At the vdW-DF2 level, Lu2FeGaC in P4/mmm shows an electronic DOS in a window of about ±0.2 eV centered on the Fermi energy of 0.689 states/eV per atom. According to SCAN, Zr3NbTi2Ge4 in Amm2 has an electronic DOS in a window of about ±0.2 eV centered on the Fermi energy of 0.791 states/eV per atom. According to r²SCAN, famatinite (Cu3SbS4) (+1% axial strain in the [001] direction) has an electronic DOS in a window of about ±0.2 eV centered on the Fermi energy of 0.142 states/eV per atom, a strain-induced change in total energy of 0.282 meV atom⁻¹ and a uniaxial stress (tension positive) of 0.513 GPa. According to vdW-DF3-opt2, TiNi4Ag in F-43m (at 10 GPa) has an electronic DOS in a window of about ±0.2 eV centered on the Fermi energy of 0.643 states/eV per atom. According to rVV10, ordered InP0.5As0.5 in P4/mmm has an electronic DOS in a window of about ±0.2 eV centered on the Fermi energy of 0.542 states/eV per atom and an avg. Fermi velocity vF of 6.689 10⁵ m/s. At the GGA-PBEsol level, Sr2ErPt4Ga3 in P-4m2 shows an electronic DOS in a window of about ±0.2 eV centered on the Fermi energy of 1.017 states/eV per atom, a spin polarisation near the Fermi level of -50.24 % and a largest on-site spin moment of 2.556 Bohr magnetons. According to LDA, Fe7Ni2 in P-3m1 has an electronic DOS in a window of about ±0.2 eV centered on the Fermi energy of 1.210 states/eV per atom, a spin polarisation near the Fermi level of -60.45 % and a largest on-site spin moment of 2.612 Bohr magnetons. At the GGA-PBEsol level, Mo2CoNi2Si4 in P3m1 shows an electronic DOS in a window of about ±0.2 eV centered on the Fermi energy of 0.457 states/eV per atom, a Voigt–Reuss–Hill shear modulus of 66.22 GPa, a polycrystalline Young's modulus (Hill) of 178.2 GPa, an elastic stiffness c11 of 257.2 GPa, an elastic stiffness c12 of 168.2 GPa and an elastic stiffness c13 of 146.3 GPa. According to r²SCAN, Hg3Cu7 in C2/m (+1.5% axial strain in the [001] direction) has an electronic DOS in a window of about ±0.2 eV centered on the Fermi energy of 0.264 states/eV per atom and a uniaxial stress (tension positive) of 1.127 GPa. At the r²SCAN level, NaCl-type AgF shows an electronic DOS in a window of about ±0.2 eV centered on the Fermi energy of 0.504 states/eV per atom and an avg. Fermi velocity vF of 1.536 10⁵ m/s. At the optB88-vdW level, WGe2 in Fddd shows an electronic DOS in a window of about ±0.2 eV centered on the Fermi energy of 0.483 states/eV per atom. When MnNi3 (phase not stated) is measured, the ordered moment is 3.2 μB (for Mn, ordered alloy, approximate, neutron diffraction and magnetization). At the r²SCAN level, MnNi3 in Pmmn shows an electronic DOS in a window of about ±0.2 eV centered on the Fermi energy of 0.805 states/eV per atom, a spin polarisation near the Fermi level of -58.24 % and a largest on-site spin moment of 3.526 Bohr magnetons. According to r²SCAN, La4TiAsTe2 in P2/m has an electronic DOS in a window of about ±0.2 eV centered on the Fermi energy of 0.550 states/eV per atom, a spin polarisation near the Fermi level of -2.27 % and a largest on-site spin moment of 2.603 Bohr magnetons. According to HSE, Hf2Si in I4/mcm has an electronic DOS in a window of about ±0.2 eV centered on the Fermi energy of 0.254 states/eV per atom. According to GGA-PBEsol, Fe5Co2Pt2Ni in P4mm ((100)-plane biaxial strain: +2.4%, cell clamped out of plane) has an electronic DOS in a window of about ±0.2 eV centered on the Fermi energy of 0.847 states/eV per atom, a spin polarisation near the Fermi level of -58.07 %, a largest on-site spin moment of 2.934 Bohr magnetons, a strain-induced change in total energy of 20.21 meV atom⁻¹ and an average in-plane stress (σxx + σyy)/2 (tensile > 0) of 10.79 GPa. At the GGA-PBEsol level, Hf2ZrTiSi4 in Pm (-3% uniaxial strain along [100]) shows an electronic DOS in a window of about ±0.2 eV centered on the Fermi energy of 0.246 states/eV per atom, a strain-induced change in total energy of 13.68 meV atom⁻¹ and a uniaxial stress (tension positive) of -8.915 GPa. According to GGA-PBEsol, SrCaIrGaO6 in Cm (-2% axial strain in the [001] direction) (remark: doubtful: two programs disagree under PBEsol) has an electronic DOS in a window of about ±0.2 eV centered on the Fermi energy of 0.525 states/eV per atom and a spin polarisation near the Fermi level of -32.96 %. According to LDA, CoPdSi4 in R-3m has an electronic DOS in a window of about ±0.2 eV centered on the Fermi energy of 0.185 states/eV per atom. According to rev-vdW-DF2, CoGeOS in P4/nmm has an electronic DOS in a window of about ±0.2 eV centered on the Fermi energy of 0.486 states/eV per atom. At the r²SCAN+rVV10 level, Pt5PbP in P4/mmm ((110) plane strained biaxially by -2.4%) shows an electronic DOS in a window of about ±0.2 eV centered on the Fermi energy of 0.411 states/eV per atom, a strain-induced change in total energy of 23.25 meV atom⁻¹ and an average in-plane stress (σxx + σyy)/2 (tensile > 0) of -9.163 GPa. According to r²SCAN, Cd5Se4Te in Immm has an electronic DOS in a window of about ±0.2 eV centered on the Fermi energy of 0.142 states/eV per atom. According to r²SCAN+D3(BJ), W3SeS in Cmcm (remark: doubtful) has an electronic DOS in a window of about ±0.2 eV centered on the Fermi energy of 0.665 states/eV per atom. According to TASK, Mn3FeB3C in Pm has an electronic DOS in a window of about ±0.2 eV centered on the Fermi energy of 0.341 states/eV per atom, a spin polarisation near the Fermi level of 13.48 % and a largest on-site spin moment of 2.773 Bohr magnetons. At the GGA-PBEsol level, Sc3FeGa3Ge2 in P-62m (+1% biaxial strain in the (10-10) plane) shows an electronic DOS in a window of about ±0.2 eV centered on the Fermi energy of 0.362 states/eV per atom, a strain-induced change in total energy of 2.039 meV atom⁻¹ and an average in-plane stress (σxx + σyy)/2 (tensile > 0) of 2.027 GPa. At the r²SCAN level, Cu3Sn in P63/mmc ((11-20) plane strained biaxially by -2.4%) (remark: doubtful) shows an electronic DOS in a window of about ±0.2 eV centered on the Fermi energy of 0.266 states/eV per atom. At the PBEsol+SOC level, RhCo3Ag3Cu in P-4m2 shows an electronic DOS in a window of about ±0.2 eV centered on the Fermi energy of 1.094 states/eV per atom, a largest on-site spin moment of 1.777 Bohr magnetons and a maximum absolute site-resolved orbital moment m_orb of 0.110 Bohr magnetons. At the GGA-PBEsol level, PtPd2Tl in P4/mmm shows an electronic DOS in a window of about ±0.2 eV centered on the Fermi energy of 0.892 states/eV per atom, an avg. Fermi velocity vF of 3.314 10⁵ m/s, a Voigt–Reuss–Hill shear modulus of 44.13 GPa, a polycrystalline Young's modulus (Hill) of 122.4 GPa, an elastic stiffness c11 of 215.9 GPa and an elastic stiffness c12 of 159.0 GPa. According to GGA-PBEsol, Zr5Rh4Co in P4/mmm has an electronic DOS in a window of about ±0.2 eV centered on the Fermi energy of 1.053 states/eV per atom. At the MS-B86bl level, GeBi2Se2Te2 in R-3m (at a pressure of 4 GPa) shows an electronic DOS in a window of about ±0.2 eV centered on the Fermi energy of 0.399 states/eV per atom. According to GGA-PBEsol, CuInSn2O6 in R3 (-1% uniaxial strain along [11-20]) (remark: doubtful: the average over energy may be far from the value at the Fermi level itself, and can even change the other way) has an electronic DOS in a window of about ±0.2 eV centered on the Fermi energy of 0.683 states/eV per atom. According to WC, SmNi3B2 in P6/mmm has an electronic DOS in a window of about ±0.2 eV centered on the Fermi energy of 1.482 states/eV per atom, a spin polarisation near the Fermi level of 64.90 % and a largest on-site spin moment of 5.483 Bohr magnetons. At the AM05 level, Ti4CdSiC2 in P-6m2 shows an electronic DOS in a window of about ±0.2 eV centered on the Fermi energy of 0.458 states/eV per atom.